DFT results

Crystal & Symmetry & Functional & Remark & Lowest photon energy with direct absorption coefficient α_dir ≥ 1 μm⁻¹ [eV] & Calculated onset–gap separation (E_onset − E_gap) [eV] & Lowest photon energy with direct absorption coefficient α_dir ≥ 10 μm⁻¹ [eV] & α at 589 nm (direct transitions only) [per μm] & Ideal PCE at 0.5 μm absorber thickness (direct transitions only) [%] \\
\hline
monoclinic VAlGa2O6 & No. 15 & r²SCAN+U shifted to the HSE06 gap & - & 3.59 & 0.24 & 5.42 & 0.00 & 0.6 \\
triclinic C16H22O10Pb2 & No. 2 & r²SCAN+rVV10 shifted to the HSE06 gap & - & 4.55 & 0.02 & 4.61 & 0.00 & 0.0 \\
C12H21F2NO3S & P21 & r²SCAN+rVV10 shifted to the HSE06 gap & - & 5.68 & 0.01 & 6.18 & 0.00 & 0.0 \\
rhombohedral FeF3·9H2O & No. 146 & r²SCAN+U+rVV10 shifted to the HSE06 gap & - & 5.11 & 0.38 & 5.11 & 0.00 & 0.0 \\
tetragonal BaNa6O4 & No. 137 & r²SCAN shifted to the HSE06 gap & - & 3.62 & 0.57 & 4.05 & 0.00 & 1.2 \\
Li2MgFeF6 & P1 & r²SCAN+U shifted to the HSE06 gap & - & 7.94 & 3.58 & 8.68 & 0.00 & 0.0 \\
orthorhombic C5H4ClN3O2 & No. 62 & r²SCAN+rVV10 shifted to the HSE06 gap & - & 3.52 & 0.12 & 3.52 & 0.00 & 1.1 \\
orthorhombic SrBF4Br & No. 31 & r²SCAN shifted to the HSE06 gap & - & 6.49 & 0.35 & 7.27 & 0.00 & 0.0 \\
C18H13NO4 & P-1 & r²SCAN+rVV10 shifted to the HSE06 gap & - & 3.69 & 0.04 & 4.62 & 0.00 & 0.6 \\
hexagonal Al2SrO4 & No. 178 & r²SCAN shifted to the HSE06 gap & - & 6.43 & 0.76 & 7.08 & 0.00 & 0.0 \\
trigonal Nb2ZrBaO8 & No. 164 & r²SCAN shifted to the HSE06 gap & - & 5.81 & 0.19 & 6.05 & 0.00 & 0.0 \\
C9H8Cl2O & P21/c & r²SCAN+rVV10 shifted to the HSE06 gap & - & 3.99 & 0.24 & 4.08 & 0.00 & 0.1 \\
hexagonal CaOHBr & No. 186 & r²SCAN shifted to the HSE06 gap & - & 5.81 & 0.03 & 6.85 & 0.00 & 0.0 \\
TlPbNdBr6 & P-31c & r²SCAN+rVV10 shifted to the HSE06 gap & 4f levels left out & 4.39 & 0.14 & 4.62 & 0.00 & 0.0 \\
orthorhombic C10H11Cl4GaN2 & No. 36 & r²SCAN+rVV10 shifted to the HSE06 gap & - & 4.69 & 0.07 & 4.79 & 0.00 & 0.0 \\
KAlP2S6 & Fdd2 & r²SCAN+rVV10 shifted to the HSE06 gap & - & 4.27 & 0.73 & 4.48 & 0.00 & 0.0 \\
monoclinic UO5Se & No. 11 & r²SCAN shifted to the HSE06 gap + SOC & - & 3.94 & 0.17 & 4.66 & 0.00 & 0.1 \\
WO(P2O7) & C2/m & r²SCAN+rVV10 shifted to the HSE06 gap & - & 4.10 & 0.48 & 4.78 & 0.00 & 0.2 \\
rhombohedral TcY3Na3O8 & No. 166 & r²SCAN shifted to the HSE06 gap & - & 3.77 & 0.29 & 3.91 & 0.00 & 0.3 \\
monoclinic FeMnBaF7 & No. 14 & r²SCAN+U shifted to the HSE06 gap & - & 2.87 & 0.01 & 2.92 & 0.00 & 4.6 \\
monoclinic Mn5MgCl12 & No. 12 & r²SCAN+U+rVV10 shifted to the HSE06 gap & - & 5.52 & 0.89 & 6.52 & 0.00 & 0.0 \\
monoclinic C10H8N6O4Tl2 & No. 14 & r²SCAN+rVV10 shifted to the HSE06 gap & - & 3.37 & 0.09 & 4.24 & 0.00 & 1.8 \\
C9H18B10 & P-1 & r²SCAN+rVV10 shifted to the HSE06 gap & - & 4.51 & 0.02 & 4.53 & 0.00 & 0.0 \\
tetragonal SnRaNa2S4 & No. 121 & r²SCAN+rVV10 shifted to the HSE06 gap & - & 3.60 & 0.08 & 4.12 & 0.00 & 0.9 \\
triclinic TlGeClF6 & No. 1 & r²SCAN shifted to the HSE06 gap & - & 2.97 & 0.21 & 3.89 & 0.00 & 5.1 \\
monoclinic AgCsPS3 & No. 12 & r²SCAN+rVV10 shifted to the HSE06 gap & - & 3.11 & 0.18 & 4.11 & 0.00 & 3.2 \\
tetragonal Bi4TlF13 & No. 82 & r²SCAN shifted to the HSE06 gap & - & 5.59 & 0.05 & 5.88 & 0.00 & 0.0 \\
monoclinic PaNa3Cl7 & No. 8 & r²SCAN+rVV10 shifted to the HSE06 gap & - & 4.91 & 1.63 & 5.04 & 0.00 & 0.4 \\
C8H8Cl2CuNO2 & P-1 & r²SCAN+rVV10 shifted to the HSE06 gap & - & 2.93 & 0.05 & 3.36 & 0.00 & 5.3 \\
rhombohedral W2CoLa2Ba2O12 & No. 166 & r²SCAN+U shifted to the HSE06 gap & - & 3.59 & 0.47 & 3.77 & 0.00 & 1.0 \\
orthorhombic TlK4Br5 & No. 71 & r²SCAN shifted to the HSE06 gap + SOC & - & 3.97 & 0.04 & 4.02 & 0.00 & 0.0 \\
PuSbO5 & C2/c & r²SCAN shifted to the HSE06 gap & - & 3.29 & 0.16 & 4.31 & 0.00 & 2.2 \\